First-principles data

Y7Cu2Te2 (Imm2) / r²SCAN / bulk modulus 60 GPa
C2H5Cd2N5O8S2 (P-1, triclinic) / r2SCAN+rVV10 / electron effective mass 0.67 electron masses
Yb3Ga8 (Immm) / r²SCAN / resistivity times mean free path along worst axis 45.1 ×10⁻¹⁶ Ω m²
C3H5CdNO2S (P212121, orthorhombic) / r2SCAN+rVV10 / electrons per atom (filled shells, C 2p) 2.4 / band centre from the valence band top (filled shells, C 2p) -5.76 eV / electrons per atom (filled shells, O 2p) 4.8 / band centre from the valence band top (filled shells, O 2p) -3.81 eV / electrons per atom (filled shells, S 3p) 4.7 / band centre from the valence band top (filled shells, S 3p) -1.88 eV
AgBr2Cl6 (C2/c, monoclinic) / r2SCAN+rVV10 / volume 30.9 Å³ per atom
Li2ScNpTe4 (P2/m) / r2SCAN+rVV10 / mean Bader basin volume (Li) 4.2 Å³ / mean Bader basin volume (Sc) 12.2 Å³ / mean Bader basin volume (Np) 23.0 Å³ / mean Bader basin volume (Te) 44.8 Å³
Nb14MoRu (Cmmm, orthorhombic) / r²SCAN / states at the Fermi level 1.02 per eV per atom
La2MgGaS5 (Cmc21, orthorhombic) / r²SCAN / nearest neighbours (Ga–S) 2.27 Å / nearest neighbours (Mg–S) 2.51 Å / nearest neighbours (La–S) 2.92 Å